Computed values

## Y$_{2}$PtZn (Amm2, orthorhombic)
DFT (r2SCAN) results
⟨V$_{Bader}$⟩(Y): 16.8 Å3
⟨V$_{Bader}$⟩(Pt): 32.3 Å3
⟨V$_{Bader}$⟩(Zn): 24.7 Å3

## CeSc$_{3}$Ru$_{3}$ (R3m, rhombohedral)
DFT (r2SCAN) results
⟨V$_{Bader}$⟩(Ce): 20.0 Å3
⟨V$_{Bader}$⟩(Sc): 11.8 Å3
⟨V$_{Bader}$⟩(Ru): 25.9 Å3

## YMgNi$_{2}$ (Amm2, orthorhombic)
DFT (r2SCAN) results
⟨V$_{Bader}$⟩(Y): 16.1 Å3
⟨V$_{Bader}$⟩(Mg): 7.2 Å3
⟨V$_{Bader}$⟩(Ni): 23.9 Å3

## Sr$_{2}$Au$_{3}$Ga$_{5}$ (Ibam, orthorhombic)
DFT (r2SCAN) results
⟨V$_{Bader}$⟩(Sr): 18.9 Å3
⟨V$_{Bader}$⟩(Au): 27.3 Å3
⟨V$_{Bader}$⟩(Ga): 18.4 Å3

## ErCu(TeO3)2Br (P21/c)
r2SCAN+U results
⟨V$_{Bader}$⟩(Er): 12.3 Å3
⟨V$_{Bader}$⟩(Cu): 10.8 Å3
⟨V$_{Bader}$⟩(Te): 20.2 Å3
⟨V$_{Bader}$⟩(Br): 37.0 Å3
⟨V$_{Bader}$⟩(O): 14.0 Å3

## BaMnAl$_{4}$ (Pmma, orthorhombic)
DFT (r2SCAN) results
⟨V$_{Bader}$⟩(Ba): 28.8 Å3
⟨V$_{Bader}$⟩(Mn): 27.0 Å3
⟨V$_{Bader}$⟩(Al): 18.6 Å3

## Sr(AsF$_{6}$)$_{2}$ (strontium hexafluoroarsenate) (Pm-3m, cubic)
DFT (r2SCAN) results
⟨V$_{Bader}$⟩(Sr): 21.0 Å3
⟨V$_{Bader}$⟩(As): 5.0 Å3
⟨V$_{Bader}$⟩(F): 15.1 Å3

## Ba$_{2}$InSnTe$_{5}$ (Cmc2$_{1}$, orthorhombic)
r2SCAN+rVV10 results
⟨V$_{Bader}$⟩(Ba): 28.5 Å3
⟨V$_{Bader}$⟩(In): 23.5 Å3
⟨V$_{Bader}$⟩(Sn): 24.8 Å3
⟨V$_{Bader}$⟩(Te): 43.9 Å3

## BaHo$_{2}$PdO$_{5}$ (P4/mbm, tetragonal)
DFT (r2SCAN) results
⟨V$_{Bader}$⟩(Ba): 21.8 Å3
⟨V$_{Bader}$⟩(Ho): 12.4 Å3
⟨V$_{Bader}$⟩(Pd): 15.7 Å3
⟨V$_{Bader}$⟩(O): 12.1 Å3

## Y$_{6}$Ga$_{2}$S$_{3}$ (C2/m, monoclinic)
DFT (r2SCAN) results
⟨V$_{Bader}$⟩(Y): 19.2 Å3
⟨V$_{Bader}$⟩(Ga): 36.1 Å3
⟨V$_{Bader}$⟩(S): 27.6 Å3

## NbVIr$_{6}$ (P-6m2, hexagonal)
DFT (r2SCAN) results
⟨V$_{Bader}$⟩(Nb): 10.8 Å3
⟨V$_{Bader}$⟩(V): 8.7 Å3
⟨V$_{Bader}$⟩(Ir): 15.9 Å3

## NaFe(SO$_{4}$)F·2H$_{2}$O (P2$_{1}$/m, monoclinic)
r2SCAN+U results
⟨V$_{Bader}$⟩(Na): 8.8 Å3
⟨V$_{Bader}$⟩(Fe): 9.6 Å3
⟨V$_{Bader}$⟩(H): 1.8 Å3
⟨V$_{Bader}$⟩(S): 3.6 Å3
⟨V$_{Bader}$⟩(O): 16.0 Å3
⟨V$_{Bader}$⟩(F): 14.8 Å3